Simulation summary

Calculations on the (Si_Al–Zn_Al) defect complex in wurtzite AlN (defect charge +1, C1 point symmetry) with PBEsol at r2SCAN's lattice yield an interatomic distance d_Si–N from the defect Si, averaged over 4 adjacent N atoms of 1.774 angstrom.